r2SCAN on r2SCAN+rVV10 geometries gives a C atom (bonded to 3 F and C; one of 2 alike) of intact adsorbed hexafluoroacetylacetone (enol) on monoclinic HfO$_2$(001) after amination, with bridge-bonded NH$_2$ at 3.8 nm⁻² and bridge-bonded OH at 3.8 nm⁻² (surface coverage 0.95 nm⁻²) (remark: the surface is metastable, as it has a lower form; at best metastable, as a reacted form is lower; a bond of the surface opens) a Bader charge of C (ground state) of 1.83 e, a Bader charge of C (with the core hole, counting its charge) of 0.91 e and an adsorbate's gain of Bader electrons with the core hole (which overstates the charge transfer) of 0.20.

r2SCAN on r2SCAN+rVV10 geometries predicts that a C atom (bonded to 3 H and N; C-N 1.46 Å) of intact adsorbed SiH2(NMe2)2 on (0001) face of ruthenium with 25% of its hcp hollows filled by oxygen in a 2×2 superstructure (surface coverage 0.99 nm⁻²) (remark: at best metastable, as a reacted form is lower; a bond of the surface opens) has a Bader charge of C (ground state) of 0.33 e, a Bader charge of C (with the core hole, counting its charge) of -0.78 e and an adsorbate's gain of Bader electrons with the core hole (which overstates the charge transfer) of 0.48.